First-principles data

orthorhombic Si2GeSn in Pmm2 by DFT-LDA → wavenumber of the lowest-lying optical phonon at the Brillouin zone centre (negative if imaginary) 75.49 cm^-1
zinc-blende ZnS in F-43m by DFT-LDA (remark: doubtful) → electron effective mass m* 0.17 mₑ [measured: electron mass = 0.34 m_e (cubic)]
Janus SnSSe in P3m1, (0001)-plane biaxial strain: +1.5% by GW (G0W0 from LDA) → theoretical lowest direct band-gap energy E_dir 1.459 eV
monoclinic RbOH in P2_1/m, (001)-plane biaxial strain: +0.8% by B3LYP → theoretical lowest direct band-gap energy E_dir 4.946 eV
monoclinic ZrO2 in P2_1/c by DFT (PBEsol) → ΔHf -3.6 eV atom⁻¹ [measured: formation enthalpy = -258.5 kcal/mol, or -3.737 eV/atom (monoclinic, 298 K)]
CdTe5 in Pmna, +0.5% uniaxial strain along [010] by PBE+D3(BJ) → longest Cd–neighbour distance in the first coordination sphere 3.075 angstrom, average transverse strain -0.160 %
trigonal MgZn5S3Se3 in P3m1 by PET-MAD-S 1.6 (machine-learned potential) → volume per atom 22 Å3/atom
orthorhombic ScCuSTe in Pmm2 by PET-OMAD-S (machine-learned potential) → volume per atom 21 Å3/atom
AlB3N4 in Pmm2, at 4.5 GPa by GFN1-xTB (tight binding) → theoretical bandgap energy 0.5 eV
hexagonal Pt2Ge in P6_3/mmc by DFT (PBE) (remark: doubtful: it includes the strain energy of another functional's geometry) → ΔHf -0.2 eV atom⁻¹
H2InFeS4 in Pm by DFT-LDA → theoretical bandgap energy 0.0 eV
tetragonal CsRbBr2 in P4/mmm, lattice fixed to that of CsRbCl2 by HSE06 hybrid DFT → theoretical lowest direct band-gap energy E_dir 5.837 eV
AuCuSn2 in Pmma, +3% shear strain between [100] and [001] by DFT-LDA → electronic density of states near the Fermi level (within about 0.2 eV) 0.342 states/eV per atom, strain energy 2.397 meV per atom, shear stress σs 1.266 GPa
rhombohedral Sc2FeAl3 in R-3m, lattice fixed to that of Lu2FeAl3 by LDA (VWN) → net spin moment 0.3 μB per atom
orthorhombic Sn2PF in Pmn2_1 by BLYP (remark: doubtful: it includes the strain energy of another functional's geometry) → ΔHf -0.8 eV atom⁻¹
hexagonal WReS2Se2 in P-6m2, (11-20)-plane biaxial strain: -1.6% by PBE+D3(BJ) → a-axis lattice constant 3.116 angstrom, lattice parameter c 12.43 angstrom, density ρ 9.312 g/cm³, mean distance to the closest neighbouring atom 2.460 angstrom, smallest first-neighbour distance of tungsten 2.396 angstrom, longest W–neighbour distance in the first coordination sphere 2.408 angstrom
orthorhombic PtAgCuIn in Pmmm by WC → theoretical bandgap energy 0.0 eV
trigonal Cd3S2Se in P3m1, under 3 GPa by DFT (PBEsol) → G_Hill 14.79 GPa, E_Hill 41.50 GPa, C11 97.09 GPa, C12 61.23 GPa, C13 56.14 GPa
Nb4CN3 in P3m1, P3m1 order with 25% unlike pairs by PET-OMat-S (machine-learned potential) → transverse elastic wave velocity in the polycrystal 3.872 km/s, Debye temperature from elastic wave velocities 574.4 K
tetragonal ZnSnO2 in P4mm, under 2 GPa by r2SCAN+D3(BJ) → volume per atom 16 Å3/atom
monoclinic CuAsBr4 in C2/m, under 0.5 GPa by PBE+D3(BJ) → wavenumber of the lowest-lying optical phonon at the Brillouin zone centre (negative if imaginary) -39.53 cm^-1
rhombohedral RuCo in R-3m by r2SCAN meta-GGA (remark: not the ground state; doubtful: it includes the strain energy of another functional's geometry) → ΔHf 0.3 eV atom⁻¹
monoclinic Ge2Sb2Te5 in Cm by SevenNet-0 (machine-learned potential) → ΔHf -0.1 eV atom⁻¹ [measured: Ge2Sb2Te5 (layered tetradymite-like, P-3m1): formation enthalpy = -96.16 kJ/mol (298 K, silver-saturated, extrapolated from 455-505 K, EMF of galvanic cells)]
AlB3N3P in Cm, +3% biaxial strain in the (001) plane, other dimensions held by GFN1-xTB (tight binding) (remark: doubtful) → electron effective mass m* 0.75 mₑ